DFT results

| compound | space group | system | functional | remark | result |
|---|---|---|---|---|---|
| TaN | P-6m2 | dissolved Ni, rich limits set by the pure elements or spontaneous vacancies, ignoring other compounds | PBEsol on r²SCAN geometries | not checked against measurements | equilibrium activation energy for diffusion by the interstitial mechanism, relative to its most stable site (Ta-rich limit) 7.16 eV; equilibrium activation energy for diffusion by the interstitial mechanism, relative to its most stable site (N-rich limit) 9.83 eV |
| cubic rocksalt (B1) AlN with 12.5% scandium substitution on the cation sublattice | - | unstressed, disorder represented by a single Al42Sc6N48 quasirandom cell | r²SCAN+rVV10 | this method missed its lab check | relative energy with respect to the wurtzite phase 228.1 meV per formula unit |
| amorphous InGaZnO4 with a low mass density of 5.24 g cm⁻³ | - | O atom (bonded to 1 In, 1 Ga and 1 Zn at 1.77 to 2.09 Å), defect-free, melt-quenched sample 2 | HSE06 on r²SCAN geometries | such values missed their lab check; a learned potential made the glass | C_Q (e²qQ/h) of ¹⁷O 4.55 MHz |
| a single Ir adatom at a B step (with a triangular microfacet), with Cu in every second site of its edge, of Ir(111) | - | - | PBEsol | the same calculation in r2SCAN+rVV10 missed its lab check on metal adatoms; the adatom is metastable, as it's lower once it enters or rearranges the surface; the added element's arrangement is assumed | adsorption energy at the step foot, relative to the free atom (negative = bound) -7.199 eV |